{"formula": "surface oxygen on a monolayer Pt film on Ru(0001) after 1000 × 10⁻⁶ Torr·s of O2 at 250 K", "xc": "r²SCAN (VASP)", "adsorption energy of the last O atoms added [eV]": -0.43, "average O adsorption energy [eV]": -0.371}
{"formula": "Σ13(510) grain boundary in Cu with S in hole 1 and its tight atom taken out, in a 2-fold cell", "xc": "DFT (r2SCAN)", "segregation energy per point defect [eV]": -0.876, "excess free volume [Å]": 0.490, "specific resistance [fΩ m²]": 0.333}
{"formula": "a Σ9(114) grain boundary in Co with S in hole 1", "xc": "PET-OMATPES (a learned potential)", "segregation energy per point defect [eV]": -0.724, "interfacial energy of the grain boundary [J/m2]": 0.676, "excess free volume [Å]": 0.534}
{"formula": "a Σ17(410) grain boundary in Ir, second form, with S in hole 1 and S for its roomy atom", "xc": "LDA (SIESTA, on a learned potential's structure, single-ζ)", "specific resistance [fΩ m²]": 0.8869}
{"formula": "In-on-Si defect in atomic layer 4 (site 4, next to 4 Si atoms) of the Si/amorphous Ti0.50Si0.50 junction, sample 3", "xc": "PET-MAD (a learned potential, unrelaxed)", "E_seg relative to the bulk [eV]": -0.333}
{"formula": "Si-segregated Σ5(210) GB of Cu (2-fold cell, interstitial position 1)", "xc": "DFT (r2SCAN)", "segregation energy per point defect [eV]": -0.444, "interfacial energy of the grain boundary [J/m2]": 0.759, "excess free volume [Å]": 0.741, "specific resistance [fΩ m²]": 0.3496}
{"formula": "-2.4%-strained Si(111)/SiO2 interface model A with K migrating across site 8 on the Si³⁺–O–Si⁴⁺ path (θ(Si–O–Si) = 133°)", "xc": "hybrid DFT (HSE06)", "defect formation energy E_form, taking the atom in crystalline silicon as the reference [eV]": -4.06, "migration barrier [eV]": 0.0866}
{"formula": "Σ19(331) grain boundary in Rh with substitutional Si at the tight site", "xc": "PET-MAD (a learned potential)", "segregation energy per point defect [eV]": -0.269, "excess free volume [Å]": 0.903}
{"formula": "oxygen on a monolayer of Pd on Ir on Pd(111) at -3% strain", "xc": "PET-MAD (a learned potential)", "adsorption energy E_ads of O at 1/4 monolayer [eV]": -2.21, "E_ads(O) from 1/4 to 1/2 ML [eV]": -1.34, "energy of adsorption of additional oxygen from 1/2 up to 1 monolayer coverage [eV]": 0.173, "ν(O–surface) at 1/4 ML coverage [cm^-1]": 497}
{"formula": "Sb-on-Si defect in atomic layer 3 (site 2, next to 4 Si atoms) of the Si/amorphous Ti0.62Si0.38 junction, sample 2", "xc": "a tunnelling model on r²SCAN (VASP, relaxed)", "base-10 logarithm of the contact resistivity in Ω·cm²": -9.40}
{"formula": "(21-30) ruthenium grain boundary containing an interstitial carbon impurity in cavity 3", "xc": "PET-MAD (a learned potential)", "segregation energy per point defect [eV]": -0.957, "excess free volume [Å]": 0.403}
{"formula": "a-Ti0.50(Si,Ge)0.50/Si0.5Ge0.5 (contact sample 7, dopant: In on Ge, plane 1, site 3, NN: 2 Ge, 2 Si)", "xc": "r²SCAN (VASP, relaxed, spin orbit: False)", "E_seg relative to the bulk [eV]": -1.12, "change in electron barrier height (ΔΦB,n) [eV]": 0.385, "dopant-induced volume change [Å^3]": 4.86}
{"formula": "O hopping along Ge(for Si⁴⁺)-CH2(for O)-Si⁴⁺ in amorphous SiO2 with an oxygen vacancy (across 37: Si-O-Si 147°) at -6.0% strain", "xc": "PET-MAD (a learned potential)", "final-state energy relative to the initial state of the hop [eV]": -0.887, "migration barrier [eV]": 2.03}
{"formula": "oxygen on Be(0001) at -1.5% strain", "xc": "r²SCAN (our DFT code, free layers: 2, k points: 12, layers: 4)", "adsorption energy E_ads of O at 1/4 monolayer [eV]": -3.92, "E_ads(O) from 1/4 to 1/2 ML [eV]": -3.64, "energy of adsorption of additional oxygen from 1/2 up to 1 monolayer coverage [eV]": -1.05, "adsorbate-induced work function change at 1/4 ML [eV]": 0.30}
{"formula": "Sb atom jumping along Si(0)–Si(III)–O in Si(111)/SiO2 interface model A (entry 13, Si–Si = 2.34 Å, Si–O–Si = 133°) at strain ε = -7.0%", "xc": "PET-MAD (a learned potential)", "defect formation energy E_form, taking the atom in crystalline silicon as the reference [eV]": 3.68, "final-state energy relative to the initial state of the hop [eV]": 1.47}
{"formula": "O/Ir(111) system after a total O2 exposure of 300 L at T = 250 K", "xc": "PET-MAD (a learned potential)", "adsorption energy of the last O atoms added [eV]": -2.13, "average O adsorption energy [eV]": -2.43}
{"formula": "Si migration along Si³⁺–O–Si⁴⁺ at the Si(110)/SiO2 interface under -0.1% strain (model A, crossing 1, Si–O–Si angle 125°)", "xc": "HSE06 (VASP, on relaxed structures)", "defect formation energy E_form, taking the atom in crystalline silicon as the reference [eV]": 3.40, "final-state energy relative to the initial state of the hop [eV]": 0.0722, "migration barrier [eV]": 0.101}
{"formula": "the insertion of Al(CH3) into H3Si-SeH", "xc": "MP2 (Psi4)", "binding energy (BE) of the intermediate complex [kJ/mol]": 17.04, "energy barrier of the insertion reaction [kJ/mol]": 34.90, "reaction energy ΔE [kJ/mol]": -185.69}
{"formula": "substitutional B on Ge site 5 in plane 1 of the Si0.5Ge0.5/amorphous Ti0.50(Si,Ge)0.50 interface (4 Ti and 2 Ge neighbors, wide sample 9)", "xc": "r²SCAN (VASP, relaxed, force limit: 0.01, k points: 3)", "E_seg relative to the bulk [eV]": 0.198, "change in electron barrier height (ΔΦB,n) [eV]": 0.117, "dopant-induced volume change [Å^3]": -7.07}
{"formula": "B-on-Si defect in atomic layer 4 (site 1, next to 4 Si atoms) of the Si/amorphous Ti0.50Si0.50 junction, sample 26", "xc": "a tunnelling model on r²SCAN (VASP, relaxed, k points: 4)", "base-10 logarithm of the contact resistivity in Ω·cm²": -9.20}
{"formula": "oxygen on a monolayer of Pt on Ir(111) at +2% strain", "xc": "the mean of r²SCAN and BEEF-vdW", "adsorption energy E_ads of O at 1/4 monolayer [eV]": -0.79, "E_ads(O) from 1/4 to 1/2 ML [eV]": -0.338, "energy of adsorption of additional oxygen from 1/2 up to 1 monolayer coverage [eV]": 0.687, "adsorbate-induced work function change at 1/4 ML [eV]": 0.39, "ν(O–surface) at 1/4 ML coverage [cm^-1]": 446, "energy to exchange the top two layers with adsorbed oxygen [eV atom⁻¹]": -0.038}
{"formula": "reaction in which CF(OH) inserts into the bond between H3Si and NH2", "xc": "r²SCAN (Psi4)", "binding energy (BE) of the intermediate complex [kJ/mol]": -51.30, "energy barrier of the insertion reaction [kJ/mol]": 27.15, "reaction energy ΔE [kJ/mol]": -137.78}
{"formula": "the insertion of SiHF into H3Si-SiH2OH", "xc": "HSE06 (PySCF)", "energy barrier of the insertion reaction [kJ/mol]": -10.16, "reaction energy ΔE [kJ/mol]": -188.81, "singlet–triplet separation of the inserting reagent [kJ/mol]": 138.64}
{"formula": "O2 on Ru(0001) precovered with 1/2 ML O", "xc": "the mean of r²SCAN and BEEF-vdW", "O2 dissociation barrier [eV]": 0.00, "dissociative adsorption energy of O2 [eV]": -3.63, "work function Φ before O2 reaches the surface [eV]": 6.03}